According to r2SCAN, NaSbBr4 [C2] has a r²SCAN energy gap without spin-orbit interaction of 2.42 eV.